Formula, Space group, Method, Frequency of the lowest Γ-point optical mode (negative values denote imaginary frequencies) [cm⁻¹], ρ_ph(300 K) in the ab plane [μΩ cm], Phonon-limited electrical resistivity ρ_c at 300 K [μΩ cm], λ, 300 K electron mean free path [nm]
tetragonal VNiGa, #107, GGA-PBEsol, 184.5, 24.32, 17.72, 0.342, 7.723